Computed values

DD-r²SCANH with spin-orbit coupling run on barium monoxide (BaO) (F4̄3m, #216) finished: calculated energy gap = 4.6 eV; vs expt.: BaO (Fm-3m): band gap 4.2 eV (single crystal)
HSE run on ordered In₀.₃₇₅Al₀.₆₂₅As (P4̄, #81) finished: net magnetic moment μ = 0.0 μB per atom